Calculated properties

Compound, Space group, Functional, Result
zinc-blende MgSe, F4̄3m, "r2SCAN+rVV10, quasi-harmonic to first order", r2SCAN-calculated average linear thermal expansivity at room temperature 5.4 10⁻⁶/K; average linear thermal expansion coefficient from 300 to 1000 K calculated with r2SCAN 6.2 10⁻⁶/K; r2SCAN-calculated mean Grüneisen constant at room temperature 0.56
InOCl, Pmmn, HSE06 hybrid DFT, calculated bandgap 3.81 eV
Pr4Sc3Rh5O18, P21, "r2SCAN, of the electrons alone, at long wavelengths", optical index n 2.813; optical birefringence 0.281
CaCdSn₂O₆, R3, HSE06 hybrid DFT, calculated lowest direct bandgap 3.64 eV; density 6.12 g/cm³; E_compound − E_competing phases -1 meV/atom
Th₃PtCd₅, P6̄2m, r2SCAN meta-GGA, "current spin polarization P (majority minus minority) 0.0 %; lowest plasma frequency ω_p along any direction 1.88 eV; intraband plasma frequency maximised over crystal directions 2.25 eV; ρ_0λ 40.9 10⁻¹⁶ Ω m²; resistivity × electron MFP, best axis 37.6 10⁻¹⁶ Ω m²; ρλ along the worst axis 42.8 10⁻¹⁶ Ω m²"
KAlSe₂, I4/mcm, r2SCAN meta-GGA, net magnetization 0.00 μB per atom
GaGeTe, R3̄m, G₀W₀@r2SCAN (with r2SCAN's spin-orbit coupling added), calculated E_g^dir (G0W0+SOC) 1.03 eV; calculated energy difference between the lowest direct and fundamental quasiparticle gaps (G₀W₀ including spin–orbit coupling) 0.00 eV
Zn₂PF, P2₁, DD-r2SCANH with spin-orbit coupling, calculated bandgap 2.72 eV